First-principles data

Task: estimate the DFT-LDA result for BaSbO<sub>2</sub>Cl (space group Cmcm, #63) (remark: doubtful: it includes the strain energy of another functional's geometry).
Answer: E<sub>f</sub> -2.4 eV per atom

Task: estimate the PET-OMat-S+D3(BJ) (machine-learned potential) result for TaRuFeAl (space group F-43m, #216).
Answer: polycrystalline longitudinal elastic wave velocity v<sub>l</sub> 6.103 km s⁻¹, polycrystalline transverse sound velocity 3.471 km s⁻¹ and θ<sub>D</sub>^el 482.0 K